Calculated properties

crystal & space group & case & method & remark & result \\
\hline
3C-SiC & F-43m & hafnium-on-carbon substitution, neutral, off-site Hf, vacancy–interstitial-like, defect concentration 1×10²⁰ cm⁻³ & r2SCAN + T-matrix and Boltzmann transport & this method missed its lab check & mode-averaged phonon scattering rate at 2 THz due solely to defect-induced mass disorder 3.7 ns⁻¹; mode-averaged phonon scattering rate at 3 THz due solely to defect-induced mass disorder 44 ns⁻¹; mode-averaged phonon scattering rate at 4 THz due solely to defect-induced mass disorder 650 ns⁻¹; mode-averaged phonon scattering rate at 6 THz due solely to defect-induced mass disorder 150 ns⁻¹; mode-averaged phonon scattering rate at 8 THz due solely to defect-induced mass disorder 67 ns⁻¹; mode-averaged phonon scattering rate at 12 THz due solely to defect-induced mass disorder 78 ns⁻¹ \\
Ge & - & substitutional gold, [defect] = 1×10²⁰ cm⁻³, q = -1, ignoring scattering from mobile carriers & r2SCAN + T-matrix and Boltzmann transport & this method missed its lab check on dopants that give free carriers; rough, as its electronic state depends on the k-points; sensitive to a small gap between the defect's levels & mode-averaged phonon scattering rate at 0.5 THz due solely to defect-induced mass disorder 0.034 ns⁻¹; mode-averaged phonon scattering rate at 1 THz due solely to defect-induced mass disorder 0.81 ns⁻¹; mode-averaged phonon scattering rate at 1.5 THz due solely to defect-induced mass disorder 12 ns⁻¹; mode-averaged phonon scattering rate at 2 THz due solely to defect-induced mass disorder 66 ns⁻¹; mode-averaged phonon scattering rate at 3 THz due solely to defect-induced mass disorder 24 ns⁻¹; mode-averaged phonon scattering rate at 4 THz due solely to defect-induced mass disorder 9.8 ns⁻¹ \\
MgO & Fm-3m & Rh on Mg's site, charge +1, no free-carrier scattering, 1e20 defects/cm³ & PBEsol (partly with r2SCAN force constants) + T-matrix and Boltzmann transport & the same calculation in r2SCAN missed its lab check on dopants that give free carriers & mode-averaged phonon scattering rate at 2 THz due solely to defect-induced mass disorder 1.6 ns⁻¹; mode-averaged phonon scattering rate at 3 THz due solely to defect-induced mass disorder 17 ns⁻¹; mode-averaged phonon scattering rate at 4 THz due solely to defect-induced mass disorder 220 ns⁻¹; mode-averaged phonon scattering rate at 6 THz due solely to defect-induced mass disorder 78 ns⁻¹; mode-averaged phonon scattering rate at 8 THz due solely to defect-induced mass disorder 27 ns⁻¹; mode-averaged phonon scattering rate at 12 THz due solely to defect-induced mass disorder 19 ns⁻¹ \\
AlN & - & phosphorus-on-aluminum substitution, [defect] = 1×10²⁰ cm⁻³, q = +2, ignoring scattering from mobile carriers & r2SCAN + T-matrix and Boltzmann transport & this method missed its lab check on dopants that give free carriers & mode-averaged phonon scattering rate at 2 THz due solely to defect-induced mass disorder 0.0025 ns⁻¹; mode-averaged phonon scattering rate at 3 THz due solely to defect-induced mass disorder 0.014 ns⁻¹; mode-averaged phonon scattering rate at 4 THz due solely to defect-induced mass disorder 0.047 ns⁻¹; mode-averaged phonon scattering rate at 6 THz due solely to defect-induced mass disorder 0.37 ns⁻¹; mode-averaged phonon scattering rate at 8 THz due solely to defect-induced mass disorder 2.5 ns⁻¹; mode-averaged phonon scattering rate at 12 THz due solely to defect-induced mass disorder 2.9 ns⁻¹ \\
cubic BAs & - & fluorine-on-arsenic substitution, neutral, F relaxed off-center, defect concentration 1 × 10²⁰ cm⁻³ & r2SCAN + T-matrix and Boltzmann transport & this method missed its lab check & mode-averaged phonon scattering rate at 1.5 THz due solely to defect-induced mass disorder 0.12 ns⁻¹; mode-averaged phonon scattering rate at 2 THz due solely to defect-induced mass disorder 0.36 ns⁻¹; mode-averaged phonon scattering rate at 3 THz due solely to defect-induced mass disorder 1.8 ns⁻¹; mode-averaged phonon scattering rate at 4 THz due solely to defect-induced mass disorder 6.1 ns⁻¹; mode-averaged phonon scattering rate at 6 THz due solely to defect-induced mass disorder 36 ns⁻¹; mode-averaged phonon scattering rate at 8 THz due solely to defect-induced mass disorder 58 ns⁻¹ \\
BN & F-43m & indium-on-boron substitution, with 1 × 10²⁰ cm⁻³ of charge-neutral defects & PBEsol (partly with r2SCAN force constants) + T-matrix and Boltzmann transport & the same calculation in r2SCAN missed its lab check; from a small supercell, whose images affect the defect strongly & mode-averaged phonon scattering rate at 3 THz due solely to defect-induced mass disorder 2.5 ns⁻¹; mode-averaged phonon scattering rate at 4 THz due solely to defect-induced mass disorder 13 ns⁻¹; mode-averaged phonon scattering rate at 6 THz due solely to defect-induced mass disorder 520 ns⁻¹; mode-averaged phonon scattering rate at 8 THz due solely to defect-induced mass disorder 270 ns⁻¹; mode-averaged phonon scattering rate at 12 THz due solely to defect-induced mass disorder 66 ns⁻¹; mode-averaged phonon scattering rate at 16 THz due solely to defect-induced mass disorder 61 ns⁻¹ \\
zinc-blende GaAs & F-43m & Sn on As's site, charge -1, no free-carrier scattering, 1e20 defects/cm³ & HSE06 (partly with r2SCAN force constants) + T-matrix and Boltzmann transport & the same calculation in r2SCAN missed its lab check on dopants that give free carriers & mode-averaged phonon scattering rate at 0.5 THz due solely to defect-induced mass disorder 0.0042 ns⁻¹; mode-averaged phonon scattering rate at 1 THz due solely to defect-induced mass disorder 0.085 ns⁻¹; mode-averaged phonon scattering rate at 1.5 THz due solely to defect-induced mass disorder 0.73 ns⁻¹; mode-averaged phonon scattering rate at 2 THz due solely to defect-induced mass disorder 6.3 ns⁻¹; mode-averaged phonon scattering rate at 3 THz due solely to defect-induced mass disorder 5.0 ns⁻¹; mode-averaged phonon scattering rate at 4 THz due solely to defect-induced mass disorder 2.2 ns⁻¹ \\
ZnInGaO4 & R3m & hydrogen-on-oxygen substitution, ordered configuration, Ga1Zn3-coordinated O site, defect charge +1, 1×10²⁰ defects per cm³, scattering by free carriers not included & HSE06 (partly with r2SCAN force constants) + T-matrix and Boltzmann transport & the same calculation in r2SCAN missed its lab check on dopants that give free carriers; the real, disordered material conducts heat much less well & mode-averaged phonon scattering rate at 0.5 THz due solely to defect-induced mass disorder 0.00025 ns⁻¹; mode-averaged phonon scattering rate at 1 THz due solely to defect-induced mass disorder 0.0038 ns⁻¹; mode-averaged phonon scattering rate at 1.5 THz due solely to defect-induced mass disorder 0.018 ns⁻¹; mode-averaged phonon scattering rate at 2 THz due solely to defect-induced mass disorder 0.056 ns⁻¹; mode-averaged phonon scattering rate at 3 THz due solely to defect-induced mass disorder 0.30 ns⁻¹; mode-averaged phonon scattering rate at 4 THz due solely to defect-induced mass disorder 0.95 ns⁻¹ \\
alpha-Al2O3 & R-3c & Sc on Al's site, neutral, 1e20 defects/cm³ & PBEsol (partly with r2SCAN force constants) + T-matrix and Boltzmann transport & the same calculation in r2SCAN missed its lab check & mode-averaged phonon scattering rate at 2 THz due solely to defect-induced mass disorder 0.038 ns⁻¹; mode-averaged phonon scattering rate at 3 THz due solely to defect-induced mass disorder 0.23 ns⁻¹; mode-averaged phonon scattering rate at 4 THz due solely to defect-induced mass disorder 0.93 ns⁻¹; mode-averaged phonon scattering rate at 6 THz due solely to defect-induced mass disorder 13 ns⁻¹; mode-averaged phonon scattering rate at 8 THz due solely to defect-induced mass disorder 39 ns⁻¹; mode-averaged phonon scattering rate at 12 THz due solely to defect-induced mass disorder 22 ns⁻¹ \\
diamond cubic Si & Fd-3m & Bi on Si's site, charge +1, no free-carrier scattering, 1e20 defects/cm³ & HSE06 (partly with r2SCAN force constants) + T-matrix and Boltzmann transport & the same calculation in r2SCAN missed its lab check on dopants that give free carriers; from a small supercell, whose images affect the defect strongly & mode-averaged phonon scattering rate at 1 THz due solely to defect-induced mass disorder 1.5 ns⁻¹; mode-averaged phonon scattering rate at 1.5 THz due solely to defect-induced mass disorder 15 ns⁻¹; mode-averaged phonon scattering rate at 2 THz due solely to defect-induced mass disorder 210 ns⁻¹; mode-averaged phonon scattering rate at 3 THz due solely to defect-induced mass disorder 130 ns⁻¹; mode-averaged phonon scattering rate at 4 THz due solely to defect-induced mass disorder 75 ns⁻¹; mode-averaged phonon scattering rate at 6 THz due solely to defect-induced mass disorder 75 ns⁻¹ \\
InP & - & fluorine-on-phosphorus substitution, 1E20 defects/cm3 of charge +2, F relaxes away from the ideal site, phonon scattering by carriers not included & HSE06 (partly with r2SCAN force constants) + T-matrix and Boltzmann transport & the same calculation in r2SCAN missed its lab check on dopants that give free carriers; rough, as a distortion around the defect is nearly unstable & mode-averaged phonon scattering rate at 0.5 THz due solely to defect-induced mass disorder 0.00048 ns⁻¹; mode-averaged phonon scattering rate at 1 THz due solely to defect-induced mass disorder 0.0093 ns⁻¹; mode-averaged phonon scattering rate at 1.5 THz due solely to defect-induced mass disorder 0.070 ns⁻¹; mode-averaged phonon scattering rate at 2 THz due solely to defect-induced mass disorder 0.39 ns⁻¹; mode-averaged phonon scattering rate at 3 THz due solely to defect-induced mass disorder 0.33 ns⁻¹ \\
zinc-blende GeSi & F-43m & tin-on-silicon substitution, ordered model, charge q = 0, n_def = 1×10²⁰ cm⁻³ & r2SCAN + T-matrix and Boltzmann transport & this method missed its lab check; the real, disordered material conducts heat much less well & mode-averaged phonon scattering rate at 0.5 THz due solely to defect-induced mass disorder 0.016 ns⁻¹; mode-averaged phonon scattering rate at 1 THz due solely to defect-induced mass disorder 0.30 ns⁻¹; mode-averaged phonon scattering rate at 1.5 THz due solely to defect-induced mass disorder 2.3 ns⁻¹; mode-averaged phonon scattering rate at 2 THz due solely to defect-induced mass disorder 18 ns⁻¹; mode-averaged phonon scattering rate at 3 THz due solely to defect-induced mass disorder 52 ns⁻¹; mode-averaged phonon scattering rate at 4 THz due solely to defect-induced mass disorder 25 ns⁻¹ \\
beta-Ga2O3 & C2/m & Pt on Ga's site, octahedral Ga site, charge +1, no free-carrier scattering, 1e20 defects/cm³ & PBEsol (partly with r2SCAN force constants) + T-matrix and Boltzmann transport & the same calculation in r2SCAN missed its lab check on dopants that give free carriers & mode-averaged phonon scattering rate at 1.5 THz due solely to defect-induced mass disorder 2.7 ns⁻¹; mode-averaged phonon scattering rate at 2 THz due solely to defect-induced mass disorder 17 ns⁻¹; mode-averaged phonon scattering rate at 3 THz due solely to defect-induced mass disorder 82 ns⁻¹; mode-averaged phonon scattering rate at 4 THz due solely to defect-induced mass disorder 48 ns⁻¹; mode-averaged phonon scattering rate at 6 THz due solely to defect-induced mass disorder 23 ns⁻¹ \\
rutile SnO2 & P4_2/mnm & titanium-on-tin substitution, with 1 × 10²⁰ cm⁻³ of charge-neutral defects & PBEsol (partly with r2SCAN force constants) + T-matrix and Boltzmann transport & the same calculation in r2SCAN missed its lab check & mode-averaged phonon scattering rate at 1.5 THz due solely to defect-induced mass disorder 0.32 ns⁻¹; mode-averaged phonon scattering rate at 2 THz due solely to defect-induced mass disorder 1.1 ns⁻¹; mode-averaged phonon scattering rate at 3 THz due solely to defect-induced mass disorder 7.9 ns⁻¹; mode-averaged phonon scattering rate at 4 THz due solely to defect-induced mass disorder 30 ns⁻¹; mode-averaged phonon scattering rate at 6 THz due solely to defect-induced mass disorder 36 ns⁻¹; mode-averaged phonon scattering rate at 8 THz due solely to defect-induced mass disorder 62 ns⁻¹ \\
AlAs & - & nitrogen-on-arsenic substitution, with 1 × 10²⁰ cm⁻³ of charge-neutral defects & HSE06 (partly with r2SCAN force constants) + T-matrix and Boltzmann transport & the same calculation in r2SCAN missed its lab check & mode-averaged phonon scattering rate at 0.5 THz due solely to defect-induced mass disorder 0.010 ns⁻¹; mode-averaged phonon scattering rate at 1 THz due solely to defect-induced mass disorder 0.16 ns⁻¹; mode-averaged phonon scattering rate at 1.5 THz due solely to defect-induced mass disorder 0.85 ns⁻¹; mode-averaged phonon scattering rate at 2 THz due solely to defect-induced mass disorder 2.9 ns⁻¹; mode-averaged phonon scattering rate at 3 THz due solely to defect-induced mass disorder 20 ns⁻¹; mode-averaged phonon scattering rate at 4 THz due solely to defect-induced mass disorder 61 ns⁻¹ \\
diamond (C) & - & substitutional beryllium, [defect] = 1×10²⁰ cm⁻³, q = -2, ignoring scattering from mobile carriers & r2SCAN + T-matrix and Boltzmann transport & this method missed its lab check on dopants that give free carriers & mode-averaged phonon scattering rate at 4 THz due solely to defect-induced mass disorder 0.0026 ns⁻¹; mode-averaged phonon scattering rate at 6 THz due solely to defect-induced mass disorder 0.014 ns⁻¹; mode-averaged phonon scattering rate at 8 THz due solely to defect-induced mass disorder 0.044 ns⁻¹; mode-averaged phonon scattering rate at 12 THz due solely to defect-induced mass disorder 0.25 ns⁻¹; mode-averaged phonon scattering rate at 16 THz due solely to defect-induced mass disorder 1.2 ns⁻¹; mode-averaged phonon scattering rate at 24 THz due solely to defect-induced mass disorder 5.5 ns⁻¹ \\
GaP & - & antimony-on-gallium substitution, [defect] = 1×10²⁰ cm⁻³, q = +2, ignoring scattering from mobile carriers & r2SCAN + T-matrix and Boltzmann transport & this method missed its lab check on dopants that give free carriers & mode-averaged phonon scattering rate at 0.5 THz due solely to defect-induced mass disorder 0.0053 ns⁻¹; mode-averaged phonon scattering rate at 1 THz due solely to defect-induced mass disorder 0.11 ns⁻¹; mode-averaged phonon scattering rate at 1.5 THz due solely to defect-induced mass disorder 0.83 ns⁻¹; mode-averaged phonon scattering rate at 2 THz due solely to defect-induced mass disorder 6.2 ns⁻¹; mode-averaged phonon scattering rate at 3 THz due solely to defect-induced mass disorder 34 ns⁻¹ \\
wurtzite BeO & P6_3mc & hafnium-on-beryllium substitution, [defect] = 1×10²⁰ cm⁻³, q = +2, ignoring scattering from mobile carriers & PBEsol (partly with r2SCAN force constants) + T-matrix and Boltzmann transport & the same calculation in r2SCAN missed its lab check on dopants that give free carriers; rough, as a distortion around the defect is nearly unstable & mode-averaged phonon scattering rate at 3 THz due solely to defect-induced mass disorder 220 ns⁻¹; mode-averaged phonon scattering rate at 4 THz due solely to defect-induced mass disorder 530 ns⁻¹; mode-averaged phonon scattering rate at 6 THz due solely to defect-induced mass disorder 74 ns⁻¹; mode-averaged phonon scattering rate at 8 THz due solely to defect-induced mass disorder 45 ns⁻¹; mode-averaged phonon scattering rate at 12 THz due solely to defect-induced mass disorder 54 ns⁻¹; mode-averaged phonon scattering rate at 16 THz due solely to defect-induced mass disorder 66 ns⁻¹ \\
ZnO & - & vanadium-on-zinc substitution, [defect] = 1×10²⁰ cm⁻³, q = +3, ignoring scattering from mobile carriers & r2SCAN + T-matrix and Boltzmann transport & this method missed its lab check on dopants that give free carriers & mode-averaged phonon scattering rate at 1.5 THz due solely to defect-induced mass disorder 0.045 ns⁻¹; mode-averaged phonon scattering rate at 2 THz due solely to defect-induced mass disorder 0.16 ns⁻¹; mode-averaged phonon scattering rate at 3 THz due solely to defect-induced mass disorder 2.1 ns⁻¹; mode-averaged phonon scattering rate at 4 THz due solely to defect-induced mass disorder 4.2 ns⁻¹ \\
beta-Si3N4 & - & iron-on-silicon substitution, 1 × 10^20 defects per cm^3, each with charge -2 and 4 unpaired electrons, no phonon scattering by free carriers & r2SCAN + T-matrix and Boltzmann transport & this method missed its lab check on dopants that give free carriers; leaves out scattering by the defect's spin or reorientation; this method makes the pure crystal's conductivity far too high & mode-averaged phonon scattering rate at 2 THz due solely to defect-induced mass disorder 0.14 ns⁻¹; mode-averaged phonon scattering rate at 3 THz due solely to defect-induced mass disorder 1.0 ns⁻¹; mode-averaged phonon scattering rate at 4 THz due solely to defect-induced mass disorder 2.9 ns⁻¹; mode-averaged phonon scattering rate at 6 THz due solely to defect-induced mass disorder 29 ns⁻¹; mode-averaged phonon scattering rate at 8 THz due solely to defect-induced mass disorder 46 ns⁻¹; mode-averaged phonon scattering rate at 12 THz due solely to defect-induced mass disorder 34 ns⁻¹ \\
GaN & - & silicon-on-nitrogen substitution, [defect] = 1×10²⁰ cm⁻³, q = -1, ignoring scattering from mobile carriers & HSE06 (partly with r2SCAN force constants) + T-matrix and Boltzmann transport & the same calculation in r2SCAN missed its lab check on dopants that give free carriers; the change in the bonds probably reaches beyond the atoms calculated & mode-averaged phonon scattering rate at 1 THz due solely to defect-induced mass disorder 0.0017 ns⁻¹; mode-averaged phonon scattering rate at 1.5 THz due solely to defect-induced mass disorder 0.0087 ns⁻¹; mode-averaged phonon scattering rate at 2 THz due solely to defect-induced mass disorder 0.028 ns⁻¹; mode-averaged phonon scattering rate at 3 THz due solely to defect-induced mass disorder 0.14 ns⁻¹; mode-averaged phonon scattering rate at 4 THz due solely to defect-induced mass disorder 0.58 ns⁻¹; mode-averaged phonon scattering rate at 6 THz due solely to defect-induced mass disorder 0.82 ns⁻¹ \\